Computed values

We ran PBEsol on the ZrPtIn(110) surface in F-43m (9.0 Å film) and found that its surface energy per unit area is 1.54 J/m^2.
When the TaPd3(001) surface in Pmmn (9.7 Å film) is calculated with optB88-vdW (remark: doubtful: it includes the strain energy of another functional's geometry), the surface energy per unit area is 1.91 J/m^2.
When the (010) surface of SrCF in C2/m (4.1 Å film) is calculated with HSE06, the surface energy per unit area is 0.55 J/m^2.
When the Y4Ga2O(100) surface in I4/mmm (6.7 Å film) is calculated with PBEsol, the surface energy per unit area is 1.17 J/m^2.
When the Ta2V2C3(001) surface in C2/m (14.9 Å film) is calculated with HSE06 (remark: doubtful: it includes the strain energy of another functional's geometry), the surface energy per unit area is 2.43 J/m^2.
When the Ti2CO(110) surface in I4_1/amd (4.5 Å film) is calculated with MACE-MPA-0 (machine-learned potential), the surface energy per unit area is 2.90 J/m^2.
When the (010) surface of ZrTiSi4 in P-1 (15.1 Å film) is calculated with PBEsol, the surface energy per unit area is 1.83 J/m^2.
We ran HSE06 on the Ag2CdSiSeTe3(010) surface in Cm (17.5 Å film) and found that its surface energy per unit area is 0.32 J/m^2.